Simulation summary

IrNiSn4 (P4/mmm) / DFT-LDA / volume per atom 20.1 Å³/atom
Sc5C3N (No. 186), sheared by +4.5% between the [0001] and [1-100] axes / HSEsol / calculated E_g (direct) 0.559 eV
NiRhAl2 (No. 156) / r2SCAN meta-GGA (remark: doubtful) / 300 K lattice-scattering resistivity in the basal plane 12.03 μΩ-cm / dimensionless electron–phonon coupling λ_el-ph 0.340
MgIn2Se2Te2 (No. 1) / DFT-LDA / directionally averaged hole effective mass (harmonic mean) 0.220 m_e
Y2Mn2IrRuGe4 (No. 21) / r2SCAN meta-GGA / density 8.324 g/cm^3 / average nearest-neighbour interatomic distance 2.587 angstrom / cell length a 5.689 angstrom / length of lattice vector b 10.75 angstrom / unit-cell edge length c 5.686 angstrom / average distance d_avg from Ru to the 4 nearest atoms 2.451 angstrom
Au3SbSe4 (P-43m) / DFT-LDA / volume per atom 22.2 Å³/atom
Sc4OSe3 (No. 65) / DFT (PBEsol) / bulk modulus 101 GPa
MgCu2SnSSe3 (No. 8) / DFT (PBEsol) (remark: doubtful: the gap is so narrow that the bands may be crossed or inverted) / calculated E_g (direct) 0.028 eV
YSc6InN8 (No. 65) / DFT (PBEsol) / directionally averaged hole effective mass (harmonic mean) 0.387 m_e / G_Hill 140.3 GPa / E_Hill 341.7 GPa / Poisson's ratio (Voigt–Reuss–Hill average) 0.218 / longitudinal acoustic velocity (polycrystalline average) 8.668 km s⁻¹
Ti4C3 (No. 160), at the lattice parameters of Mo4C3 / DFT (PBEsol) / average nearest-neighbour interatomic distance 2.065 angstrom / average Ti-site bond length (first coordination sphere) 2.112 angstrom
WAu3 (No. 194) / PET-OMat-S (machine-learned potential) / lowest zone-centre optic mode frequency (negative when imaginary) -44.74 cm-1
PbBrI (No. 11) / rVV10 (remark: without LO-TO splitting) / top zone-centre optical mode 118 cm-1